Simulation summary

Crystal, System, Theory, Remark, Result
aqueous cleavage of the Al-N bond of [Al(OH)3-NH2]⁻ (a cluster model of AlN in an alkali) by water, "hydrolyzed in pure water, 3 more waters included explicitly", r2SCAN-D4/SMD//B3LYP-D4, this method missed its lab check; includes the metal's uptake of water; the metal may hold too few waters, complexation free energy at 25 °C (reactant complex minus separated reactants) -62.3 kJ/mol; Gibbs energy of the activated complex for aluminum–nitrogen bond rupture minus that of the isolated reactants at 25 °C -52.9 kJ/mol; Gibbs free energy of the product complex relative to the separated reactants at 25 °C -75.4 kJ/mol
the aqueous cleavage of the Nb-N bond of NbO(OH)2-NHNbO(OH)2 (a cluster model of the oxidised surface of a nitride of Nb) by HCl, "3 further explicit waters, etchant at 1 mol/L, its parts already together, a path on which the metal first binds the new group", LC-ωPBE-D3(BJ)/SMD//B3LYP-D4, "this method missed its lab check; includes the metal's uptake of water; the metal may hold too few waters; forms with a further bridge, which can be much lower, were left out", "complexation free energy at 25 °C (reactant complex minus separated reactants) -86.6 kJ/mol; relative Gibbs energy of TS1 (Nb-Cl formation, 25 °C, separated reactants taken as zero) -64.6 kJ/mol; free energy at 25 °C of the intermediate with the bond unbroken and a new non-aqua ligand on the metal centre, relative to the isolated reactants -93.3 kJ/mol; Gibbs free energy of the product complex relative to the separated reactants at 25 °C -129.3 kJ/mol"
Si–Si cleavage through NH3-assisted water attack on SiH2(SiH3)-SiH3 (a molecular model of silicon) in aqueous solution, "microsolvated by 3 extra waters, 1 mol/L etchant, associative route", DLPNO-CCSD(T)/CBS//B3LYP-D4 plus ωB97M-V/SMD solvation, this method missed its lab check, "complexation free energy at 25 °C (reactant complex minus separated reactants) 32.3 kJ/mol; relative Gibbs energy of TS1 (Si-O formation, 25 °C, separated reactants taken as zero) 92.8 kJ/mol; relative Gibbs energy of intermediate 1 (adduct, 25 °C, separated reactants = 0) 87.1 kJ/mol; relative Gibbs energy of TS2 (Si-Si cleavage, 25 °C, separated reactants = 0) 100.4 kJ/mol; Gibbs free energy of the second intermediate (bond cleaved, new group on the central atom) relative to the separated reactants at 25 °C 86.1 kJ/mol; ΔG(separated reactants → H-transfer TS3) at 25 °C 88.6 kJ/mol"
cleavage of the Ge–Si bond by aqueous HF2⁻ in the GeH2(OH)-SiH3 cluster model of SiGe, "3 more waters included explicitly, 1 mol dm⁻³ etchant, proceeds directly with no adduct", LC-ωPBE-D3(BJ)/SMD//B3LYP-D4, this method missed its lab check, "complexation free energy at 25 °C (reactant complex minus separated reactants) 27.6 kJ/mol; free energy of TS1 (forming Ge-F, breaking Ge-Si) relative to isolated reactants at 25 °C 161.1 kJ/mol; intermediate free energy referenced to the free reactants (bond broken, entering group bonded to the centre, 25 °C) 155.4 kJ/mol; Gibbs free energy of TS2 (2 H transfers) relative to the separated reactants at 25 °C 154.3 kJ/mol; Gibbs free energy of the product complex relative to the separated reactants at 25 °C -1.3 kJ/mol"
reaction of liquid water with Si(GeH3)(SiH3)(OH)-H (a cluster model of SiGe) that breaks the Si-H bond, "model with 3 extra explicit waters, reacting directly in pure water without forming an adduct", PBE0-D3(BJ)/SMD//B3LYP-D4, this method missed its lab check, "complexation free energy at 25 °C (reactant complex minus separated reactants) 9.6 kJ/mol; Gibbs energy of activation Δ‡G from separated reactants (silicon–oxygen bond formation, silicon–hydrogen bond cleavage and 3 hydrogen transfers, T = 25 °C) 97.7 kJ/mol; Gibbs free energy of the product complex relative to the separated reactants at 25 °C -55.3 kJ/mol"
Si–O hydrolysis of SiF3-OPO(OH)2 (PSG cluster model) in pure water, "in neat water with 3 additional explicit waters, associative route", PBE0-D3(BJ)/SMD//B3LYP-D4, this method missed its lab check, "complexation free energy at 25 °C (reactant complex minus separated reactants) -22.5 kJ/mol; relative Gibbs energy of TS1 (Si-O formation, 25 °C, separated reactants taken as zero) -5.5 kJ/mol; relative Gibbs energy of intermediate 1 (adduct, 25 °C, separated reactants = 0) -30.8 kJ/mol; ΔG(separated reactants → TS2) at 25 °C (H transfer) -25.9 kJ/mol; Gibbs free energy of the second intermediate (adduct) relative to the separated reactants at 25 °C -42.9 kJ/mol; Gibbs free energy change from the isolated reactants to transition state 3 (silicon–oxygen bond scission) at 25 °C -22.1 kJ/mol"
rupture of the Ti–O linkage of Ti(OH)3-OTi(OH)3 (a molecular model of TiO2) in water on attack by HO2⁻ (whose O–O linkage stays intact), "3 additional explicit H₂O, etchant at 1 mol L⁻¹, path starting with binding of the new group at the metal center", LC-ωPBE-D3(BJ)/SMD//B3LYP-D4, "this method missed its lab check; includes the metal's uptake of water; the metal may hold too few waters; forms with a further bridge, which can be much lower, were left out", "complexation free energy at 25 °C (reactant complex minus separated reactants) -42.2 kJ/mol; relative Gibbs energy of TS1 (Ti-O formation, 25 °C, separated reactants taken as zero) -22.5 kJ/mol; free energy of intermediate 1 (bond not yet cleaved, new ligand other than water bound to the metal) at 25 °C with respect to the separated reactants -27.0 kJ/mol; ΔG(separated reactants → TS2) at 25 °C (H transfer) -20.5 kJ/mol; Gibbs energy of the 2nd intermediate with respect to the infinitely separated reactants at 25 °C (bond retained, new group other than water coordinated to the metal) -45.2 kJ/mol; relative Gibbs energy of transition state 3 (Ti-O formation and 2 H transfers, separated reactants = 0, 25 °C) -45.4 kJ/mol"
aqueous Si-Ge oxidation by CH3CO3H (SiGe cluster model: SiH2(GeH3)-GeH3), "one-step oxidation, [etchant] = 1 M, 3 extra explicit H2O", PBE0-D3(BJ)/SMD//B3LYP-D4, this method missed its lab check, "complexation free energy at 25 °C (reactant complex minus separated reactants) 20.8 kJ/mol; Gibbs energy of the transition state relative to the separated reactants (Si-O forms, Ge-O forms, Si-Ge breaks, O-O breaks and H transfer, 25 °C) 104.9 kJ/mol; Gibbs free energy of the product complex relative to the separated reactants at 25 °C -385.0 kJ/mol"
hydrolytic cleavage of the indium–nitrogen bond of the InN model compound In(OH)2(H2O)-NHIn(OH)2(H2O) by H3O⁺ in aqueous acid, "3 additional explicit water molecules, 1 M etchant, hydrolysis", PBE0-D3(BJ)/SMD//B3LYP-D4, "this method missed its lab check; includes the metal's uptake of water; the metal may hold too few waters; forms with a further bridge, which can be much lower, were left out", "complexation free energy at 25 °C (reactant complex minus separated reactants) -68.6 kJ/mol; Gibbs energy of the transition state relative to the separated reactants (In-N breaks and 2 H transfers, 25 °C) 3.3 kJ/mol; Gibbs free energy of the product complex relative to the separated reactants at 25 °C -67.9 kJ/mol"
aqueous cleavage of the Si-N bond of Si(NH2)2-NH in the ring Si(NH2)2NH(SiH2NH)2 (a cluster model of silicon nitride) by water, "in neat water with 3 additional explicit waters, associative route", LC-ωPBE-D3(BJ)/SMD//B3LYP-D4, this method missed its lab check, "complexation free energy at 25 °C (reactant complex minus separated reactants) 11.8 kJ/mol; relative Gibbs energy of TS1 (Si-O formation, 25 °C, separated reactants taken as zero) 75.6 kJ/mol; relative Gibbs energy of intermediate 1 (adduct, 25 °C, separated reactants = 0) -0.4 kJ/mol; ΔG(separated reactants → TS2) at 25 °C (H transfer) 28.4 kJ/mol; Gibbs free energy of the second intermediate (adduct) relative to the separated reactants at 25 °C 27.3 kJ/mol; Gibbs free energy of the product complex relative to the separated reactants at 25 °C -40.7 kJ/mol"
aqueous Si-Ge oxidation by CH3CO3H (SiGe cluster model: SiH3-GeH3), "one-step oxidation, [etchant] = 1 M, 3 extra explicit H2O", PBE0-D3(BJ)/SMD//B3LYP-D4, this method missed its lab check, "complexation free energy at 25 °C (reactant complex minus separated reactants) 22.9 kJ/mol; Gibbs energy of the transition state relative to the separated reactants (Si-O forms, Ge-O forms, Si-Ge breaks, O-O breaks and H transfer, 25 °C) 100.8 kJ/mol; Gibbs free energy of the product complex relative to the separated reactants at 25 °C -393.0 kJ/mol"
the aqueous cleavage of the Si-O bond of Si(CH3)3-OSi(OH)3 (a cluster model of a silylated oxide or low-k film) by H3PO4 with H3O⁺, "3 further explicit waters, etchant at 1 mol/L, its parts already together, direct path with no adduct", ωB97M-V/SMD//B3LYP-D4, this method missed its lab check, "complexation free energy at 25 °C (reactant complex minus separated reactants) 18.8 kJ/mol; G(TS) − G(separated reactants) at 25 °C for forming Si-O, breaking Si-O and transferring 2 H 92.3 kJ/mol; Gibbs free energy of the product complex relative to the separated reactants at 25 °C 9.2 kJ/mol"